Calculated properties

With LDA, we obtain for tetragonal carbon dioxide (CO2) [P42/mnm, No. 136] (at 1.5 GPa) a calculated Eg of 6.8 eV. With SevenNet-0 (machine-learned potential), we obtain for Cu4CoAl5 [P4/mmm] (remark: doubtful: it relaxed to a cell whose proportions differ from the given one's by over 8%) an elastic constant C44 of 32.35 GPa, a Poisson's ratio νH in the Hill approximation of 0.393, a polycrystalline longitudinal elastic wave velocity vl of 5.351 km s⁻¹, a polycrystalline transverse sound velocity of 2.248 km s⁻¹ and a Debye temperature from elastic constants of 321.1 K. Calculations on Ca2LaTaO6 [R-3] with PBEsol yield a volume per atom of 14 Å^3/atom. With LDA, we obtain for tetragonal Ca4AsSe2Cl [I4/mmm, No. 139] a ΔHf of -2.1 eV/atom. With r²SCAN, we obtain for trigonal Ni2AuCuSn4 [P312, No. 149] an average DOS within approximately ±0.4 eV of the Fermi level of 0.409 states/eV per atom and an E − E(P-3m1 ordering) of 9.815 meV/atom. Calculations on monoclinic Ti4Co2AgIn4 [P2/m, No. 10] ((001)-plane biaxial strain: +1.2%) with SevenNet-l3i5 (machine-learned potential) yield an E_strain of 1.958 meV/atom and an average in-plane stress (tensile positive) of 1.436 GPa. Calculations on cubic ZrMnIrGe [F-43m, No. 216] with r²SCAN yield a harmonic mean of the directional hole effective masses of 0.312 m0, a G_Hill of 86.35 GPa, a polycrystalline Young's modulus (Hill) of 228.0 GPa, an elastic constant C11 of 338.4 GPa and an elastic constant C12 of 147.8 GPa. Calculations on stillwellite-type lead borophosphate with PBEsol yield a median ħω of optical transitions of 8.892 eV and a harmonic mean of the directional hole effective masses of 1.811 m0. Calculations on tetragonal K6ZnCdH10 [I-42m, No. 121] ((001)-plane biaxial strain: +2%) with HSE06@PBE yield a calculated Eg of 4.7 eV. With HSE06, we obtain for triclinic Al5GaAs5Se [P1, No. 1] a ΔHf of -0.3 eV/atom. Calculations on trigonal BaIrSiO6 [P312, No. 149] (lattice fixed to that of BaIrGeO6) with TM yield a calculated Eg of 0.0 eV. With HSE12s, we obtain for rhombohedral NiCo3Ge3Si [R3, No. 146] ((10-10)-plane biaxial strain: -0.8%) an average DOS within approximately ±0.2 eV of the Fermi level of 0.259 states/eV per atom, an E_strain of 1.638 meV/atom and an average in-plane stress (tensile positive) of -2.902 GPa. Calculations on tetragonal Mg4S2SeTe [P-4m2, No. 115] with HSE06 yield a calculated Eg of 2.5 eV. With PBEsol, we obtain for rhombohedral ScInGaAlO6 [R3, No. 146] an a-axis lattice constant of 5.223 Å, a unit cell dimension c of 13.12 Å, a ρ of 5.666 g/cm³ and a ⟨dNN⟩ of 1.945 Å. Calculations on orthorhombic Na2BrI [Imma, No. 74] with r²SCAN yield a ΔHf of -1.7 eV/atom. Calculations on Pt2Ag [Cmcm] with SevenNet-0 (machine-learned potential) yield a ΔHf of 0.1 eV/atom.